Relaxed structures from a DFT study of Cr at the coincidence interface of Mo(110) with Al-terminated α-Al2O3(0001)

They can include metastable forms and reference structures, such as a clean host or a free molecule. Learned potentials proposed many of the starting structures, and made any amorphous part.

A slab (Al32CrMo70O48, net moment 4.1 μB), relaxed in r2SCAN with the first 27 atoms held:
151
Lattice="6.3667 5.1451 0 -5.4572 7.7176 0 0 0 35.6" pbc="T T F"
O 1.099 3.025 13.116
O 5.239 6.445 13.091
O 0.149 11.355 13.106
O -1.373 4.248 13.217
O 3.167 4.872 13.168
O 0.704 5.77 13.162
O -1.648 6.896 13.197
O 2.981 7.551 13.239
O -4.165 8.044 13.21
O 0.429 8.667 13.195
O -2.083 9.647 13.171
O 2.474 10.257 13.258
Al -0.515 2.808 13.738
Al 4.003 3.462 13.732
Al 1.34 7.282 13.739
Al -3.272 6.664 13.76
Mo 2.335 2.534 16.026
Mo -1.256 5.036 15.988
Mo 1.412 5.126 16.042
Mo -4.881 7.73 16.048
Mo 3.264 7.663 15.986
Mo 2.358 10.253 16.019
Mo 4.191 5.142 16.103
Mo -2.11 7.685 16.119
Mo 0.545 7.733 16.233
Mo -0.348 10.283 16.15
Mo -0.367 2.527 16.312
Al 1.685 4.624 6.51
Al 6.235 5.263 6.5
Al -1.048 8.481 6.503
Al 3.499 9.127 6.514
O 2.569 3.195 6.646
O 0.497 1.675 6.664
O 0.028 4.401 6.686
O 4.578 5.042 6.675
O -2.232 5.535 6.676
O 2.314 6.181 6.669
O -0.164 7.057 6.665
O 4.385 7.702 6.652
O -2.702 8.254 6.683
O 1.844 8.899 6.694
O -0.41 10.032 6.669
O 1.659 11.553 6.659
Al 4.071 3.538 7.548
Al -0.478 2.894 7.553
Al -3.207 6.753 7.562
Al 1.34 7.395 7.565
Al 1.954 1.799 7.814
Al -0.776 5.657 7.825
Al 3.773 6.303 7.813
Al 1.044 10.157 7.826
O 0.932 3.06 8.835
O -1.36 4.055 8.811
O 3.187 4.698 8.788
O 0.764 5.971 8.831
O 5.309 6.617 8.82
O -4.088 7.907 8.801
O 0.462 8.551 8.822
O -1.965 9.823 8.826
O 2.582 10.464 8.842
O 0.022 11.415 8.839
O -1.8 6.913 8.855
O 2.75 7.563 8.852
Al 1.613 4.588 9.694
Al 6.155 5.235 9.693
Al -1.126 8.442 9.714
Al 3.43 9.084 9.72
Al -0.458 2.836 10.157
Al 4.092 3.468 10.153
Al -3.196 6.685 10.169
Al 1.35 7.338 10.168
O 0.399 1.43 10.992
O 2.493 3.373 11.015
O 0.218 4.381 11.002
O 4.761 5.015 10.982
O 2.218 5.961 11.027
O -0.249 7.217 11.05
O 4.309 7.89 11.043
O -2.524 8.224 11.027
O -0.529 9.782 11.023
O 1.581 11.708 11.044
O -2.349 5.306 11.06
O 2.038 8.868 11.052
Al 1.915 1.779 11.99
Al -0.788 5.644 12.014
Al 3.77 6.29 11.987
Al 1.005 10.122 12.015
Al 1.652 4.528 12.254
Al 6.171 5.154 12.259
Al -1.102 8.386 12.297
Al 3.473 9.05 12.307
Mo 1.485 1.243 18.243
Mo -2.201 3.845 18.226
Mo 3.261 3.832 18.205
Mo -3.075 6.402 18.2
Mo 2.371 6.41 18.224
Mo 0.569 11.55 18.217
Mo 0.563 3.855 18.263
Mo -0.365 6.393 18.252
Mo 5.072 6.382 18.287
Mo -1.283 9 18.266
Mo 1.492 8.98 18.255
Mo -0.357 2.546 20.48
Mo 2.371 2.545 20.483
Mo -1.275 5.117 20.468
Mo 1.463 5.116 20.475
Mo 4.19 5.115 20.474
Mo -4.897 7.689 20.478
Mo -2.177 7.686 20.483
Mo 0.552 7.689 20.484
Mo 3.278 7.697 20.485
Mo -0.36 10.268 20.467
Mo 2.37 10.269 20.477
Mo 1.454 1.257 22.698
Mo -2.179 3.827 22.703
Mo 0.546 3.838 22.704
Mo 3.29 3.835 22.71
Mo -3.078 6.404 22.704
Mo -0.353 6.408 22.703
Mo 2.372 6.4 22.705
Mo 5.096 6.4 22.704
Mo -1.277 8.98 22.713
Mo 1.454 8.977 22.714
Mo 0.562 11.544 22.713
Mo -0.36 2.545 24.928
Mo 2.364 2.565 24.927
Mo -1.271 5.117 24.936
Mo 1.468 5.142 24.938
Mo 4.193 5.105 24.92
Mo -4.919 7.672 24.918
Mo -2.168 7.702 24.933
Mo 0.551 7.691 24.909
Mo 3.275 7.667 24.949
Mo 2.377 10.257 24.944
Mo -0.358 10.255 24.955
Mo 1.485 1.263 27.118
Mo 3.266 3.831 27.137
Mo -0.398 6.402 27.128
Mo 2.379 6.403 27.065
Mo -1.264 8.982 27.108
Mo 1.474 8.984 27.137
Mo 0.517 11.532 27.147
Mo -2.161 3.801 27.179
Mo 0.574 3.864 27.185
Mo -3.118 6.394 27.194
Mo 5.137 6.39 27.169
Mo 2.204 2.462 29.089
Mo -0.269 2.614 29.136
Mo -1.339 5.107 29.103
Mo 2.492 10.18 29.091
Cr -4.747 7.656 29.27

A slab (Al32CrMo70O48, net moment 3.7 μB), relaxed in r2SCAN with the first 27 atoms held:
151
Lattice="6.3667 5.1451 0 -5.4572 7.7176 0 0 0 35.6" pbc="T T F"
O 1.099 3.025 13.116
O 5.239 6.445 13.091
O 0.149 11.355 13.106
O -1.373 4.248 13.217
O 3.167 4.872 13.168
O 0.704 5.77 13.162
O -1.648 6.896 13.197
O 2.981 7.551 13.239
O -4.165 8.044 13.21
O 0.429 8.667 13.195
O -2.083 9.647 13.171
O 2.474 10.257 13.258
Al -0.515 2.808 13.738
Al 4.003 3.462 13.732
Al 1.34 7.282 13.739
Al -3.272 6.664 13.76
Mo 2.335 2.534 16.026
Mo -1.256 5.036 15.988
Mo 1.412 5.126 16.042
Mo -4.881 7.73 16.048
Mo 3.264 7.663 15.986
Mo 2.358 10.253 16.019
Mo 4.191 5.142 16.103
Mo -2.11 7.685 16.119
Mo 0.545 7.733 16.233
Mo -0.348 10.283 16.15
Mo -0.367 2.527 16.312
Al 1.685 4.624 6.51
Al 6.235 5.263 6.5
Al -1.048 8.481 6.503
Al 3.499 9.127 6.514
O 2.569 3.195 6.646
O 0.497 1.675 6.664
O 0.028 4.401 6.686
O 4.578 5.042 6.675
O -2.232 5.535 6.676
O 2.314 6.181 6.669
O -0.164 7.057 6.665
O 4.385 7.702 6.652
O -2.702 8.254 6.683
O 1.844 8.899 6.693
O -0.41 10.032 6.669
O 1.659 11.553 6.659
Al 4.071 3.538 7.548
Al -0.478 2.894 7.553
Al -3.207 6.753 7.562
Al 1.34 7.395 7.565
Al 1.954 1.799 7.814
Al -0.776 5.657 7.825
Al 3.773 6.303 7.813
Al 1.044 10.157 7.826
O 0.932 3.06 8.835
O -1.36 4.055 8.811
O 3.187 4.698 8.788
O 0.764 5.971 8.831
O 5.309 6.617 8.82
O -4.088 7.906 8.801
O 0.462 8.551 8.822
O -1.965 9.823 8.826
O 2.582 10.464 8.842
O 0.022 11.415 8.839
O -1.8 6.913 8.855
O 2.75 7.563 8.852
Al 1.613 4.587 9.694
Al 6.155 5.235 9.693
Al -1.126 8.442 9.715
Al 3.43 9.084 9.72
Al -0.458 2.836 10.157
Al 4.092 3.468 10.153
Al -3.196 6.685 10.169
Al 1.35 7.338 10.168
O 0.399 1.43 10.992
O 2.493 3.373 11.015
O 0.218 4.381 11.002
O 4.761 5.015 10.982
O 2.218 5.961 11.027
O -0.249 7.217 11.05
O 4.309 7.889 11.043
O -2.524 8.224 11.027
O -0.529 9.782 11.023
O 1.581 11.708 11.044
O -2.349 5.306 11.06
O 2.038 8.868 11.052
Al 1.915 1.779 11.989
Al -0.788 5.644 12.014
Al 3.77 6.29 11.987
Al 1.005 10.122 12.015
Al 1.652 4.527 12.254
Al 6.171 5.154 12.259
Al -1.102 8.386 12.297
Al 3.473 9.05 12.307
Mo 1.486 1.242 18.242
Mo -2.201 3.846 18.224
Mo 3.26 3.831 18.206
Mo -3.075 6.401 18.199
Mo 2.372 6.41 18.224
Mo 0.568 11.549 18.218
Mo 0.564 3.854 18.264
Mo -0.366 6.392 18.251
Mo 5.072 6.382 18.286
Mo -1.284 9 18.266
Mo 1.49 8.979 18.255
Mo -0.357 2.549 20.477
Mo 2.372 2.547 20.487
Mo -1.275 5.118 20.468
Mo 1.461 5.116 20.474
Mo 4.188 5.115 20.475
Mo -4.898 7.69 20.478
Mo -2.175 7.689 20.485
Mo 0.554 7.691 20.483
Mo 3.277 7.696 20.484
Mo -0.359 10.269 20.465
Mo 2.372 10.27 20.477
Mo 1.457 1.256 22.703
Mo -2.18 3.831 22.704
Mo 0.548 3.836 22.703
Mo 3.29 3.832 22.707
Mo -3.081 6.409 22.703
Mo -0.352 6.412 22.705
Mo 2.371 6.402 22.7
Mo 5.099 6.397 22.704
Mo -1.278 8.982 22.714
Mo 1.448 8.982 22.712
Mo 0.56 11.545 22.714
Mo -0.358 2.537 24.917
Mo 2.37 2.549 24.942
Mo -1.276 5.127 24.924
Mo 1.473 5.137 24.93
Mo 4.193 5.115 24.918
Mo -4.912 7.68 24.936
Mo -2.161 7.706 24.937
Mo 0.55 7.695 24.903
Mo 3.274 7.681 24.921
Mo 2.372 10.264 24.937
Mo -0.361 10.268 24.97
Mo 0.53 3.83 27.114
Mo 2.398 6.425 27.071
Mo 5.116 6.386 27.119
Mo -1.259 8.971 27.106
Mo 1.488 8.992 27.143
Mo 0.543 11.568 27.139
Mo 1.474 1.266 27.184
Mo -2.181 3.807 27.163
Mo 3.259 3.826 27.195
Mo -3.106 6.419 27.172
Mo -0.372 6.403 27.164
Mo 2.47 10.262 29.036
Mo -0.292 2.634 29.118
Mo 2.224 2.56 29.121
Mo -1.332 5.062 29.119
Cr 1.47 5.135 29.25

A slab (Al32CrMo69O48, net moment 3.9 μB), relaxed in r2SCAN with the first 27 atoms held:
150
Lattice="6.3667 5.1451 0 -5.4572 7.7176 0 0 0 35.6" pbc="T T F"
O 1.099 3.025 13.116
O 5.239 6.445 13.091
O 0.149 11.355 13.106
O -1.373 4.248 13.217
O 3.167 4.872 13.168
O 0.704 5.77 13.162
O -1.648 6.896 13.197
O 2.981 7.551 13.239
O -4.165 8.044 13.21
O 0.429 8.667 13.195
O -2.083 9.647 13.171
O 2.474 10.257 13.258
Al -0.515 2.808 13.738
Al 4.003 3.462 13.732
Al 1.34 7.282 13.739
Al -3.272 6.664 13.76
Mo 2.335 2.534 16.026
Mo -1.256 5.036 15.988
Mo 1.412 5.126 16.042
Mo -4.881 7.73 16.048
Mo 3.264 7.663 15.986
Mo 2.358 10.253 16.019
Mo 4.191 5.142 16.103
Mo -2.11 7.685 16.119
Mo 0.545 7.733 16.233
Mo -0.348 10.283 16.15
Mo -0.367 2.527 16.312
Al 1.684 4.624 6.51
Al 6.235 5.263 6.5
Al -1.048 8.481 6.504
Al 3.499 9.127 6.514
O 2.569 3.195 6.646
O 0.497 1.675 6.664
O 0.028 4.401 6.686
O 4.578 5.042 6.675
O -2.232 5.535 6.676
O 2.314 6.181 6.669
O -0.164 7.057 6.665
O 4.385 7.702 6.652
O -2.702 8.254 6.683
O 1.844 8.899 6.693
O -0.41 10.033 6.669
O 1.659 11.553 6.659
Al 4.071 3.538 7.548
Al -0.478 2.894 7.553
Al -3.207 6.753 7.563
Al 1.34 7.395 7.566
Al 1.954 1.799 7.814
Al -0.776 5.657 7.825
Al 3.773 6.303 7.813
Al 1.044 10.157 7.826
O 0.932 3.06 8.835
O -1.36 4.055 8.811
O 3.187 4.698 8.788
O 0.764 5.971 8.831
O 5.309 6.617 8.82
O -4.088 7.906 8.801
O 0.462 8.551 8.822
O -1.965 9.823 8.826
O 2.582 10.464 8.842
O 0.022 11.415 8.839
O -1.801 6.913 8.855
O 2.75 7.563 8.852
Al 1.613 4.588 9.694
Al 6.155 5.235 9.693
Al -1.127 8.442 9.715
Al 3.43 9.084 9.72
Al -0.458 2.836 10.157
Al 4.092 3.468 10.153
Al -3.196 6.685 10.169
Al 1.35 7.338 10.168
O 0.399 1.43 10.992
O 2.493 3.373 11.015
O 0.218 4.382 11.002
O 4.761 5.015 10.982
O 2.218 5.961 11.027
O -0.249 7.217 11.05
O 4.309 7.889 11.043
O -2.524 8.224 11.027
O -0.529 9.782 11.023
O 1.581 11.708 11.044
O -2.349 5.306 11.06
O 2.038 8.868 11.052
Al 1.915 1.78 11.99
Al -0.788 5.644 12.014
Al 3.77 6.29 11.987
Al 1.005 10.122 12.015
Al 1.652 4.528 12.254
Al 6.171 5.154 12.259
Al -1.102 8.386 12.297
Al 3.473 9.05 12.308
Mo 1.485 1.242 18.243
Mo -2.203 3.845 18.227
Mo 3.26 3.831 18.207
Mo -3.075 6.403 18.199
Mo 2.372 6.41 18.224
Mo 0.568 11.547 18.219
Mo 0.564 3.854 18.263
Mo -0.365 6.392 18.252
Mo 5.072 6.381 18.286
Mo -1.284 9 18.265
Mo 1.491 8.979 18.256
Mo -0.356 2.548 20.478
Mo 2.369 2.545 20.485
Mo -1.275 5.116 20.466
Mo 1.463 5.117 20.478
Mo 4.19 5.114 20.473
Mo -4.898 7.689 20.482
Mo -2.177 7.685 20.485
Mo 0.552 7.691 20.48
Mo 3.281 7.695 20.482
Mo -0.36 10.268 20.465
Mo 2.37 10.266 20.48
Mo 1.451 1.256 22.7
Mo -2.171 3.83 22.709
Mo 0.547 3.835 22.707
Mo 3.291 3.833 22.709
Mo -3.076 6.405 22.7
Mo -0.352 6.407 22.705
Mo 2.369 6.399 22.699
Mo 5.091 6.401 22.713
Mo -1.28 8.98 22.716
Mo 1.461 8.979 22.707
Mo 0.558 11.546 22.71
Mo -0.353 2.548 24.937
Mo 2.353 2.559 24.945
Mo -1.269 5.115 24.938
Mo 1.485 5.136 24.932
Mo 4.191 5.112 24.911
Mo -4.913 7.674 24.922
Mo -2.174 7.714 24.921
Mo 0.544 7.679 24.906
Mo 2.374 10.265 24.922
Mo 3.278 7.675 24.952
Mo -0.361 10.263 24.957
Mo 3.235 3.813 27.141
Mo 2.375 6.396 27.082
Mo 5.134 6.404 27.13
Mo -0.327 6.463 27.058
Mo -1.261 8.969 27.126
Mo 1.464 8.987 27.12
Mo 1.476 1.24 27.165
Mo -2.226 3.804 27.201
Mo 0.51 3.879 27.203
Mo -3.073 6.387 27.162
Mo 0.559 11.553 27.153
Mo 2.259 10.312 28.956
Mo -0.229 2.54 29.1
Mo 2.202 2.499 29.062
Cr -1.251 5.165 29.2
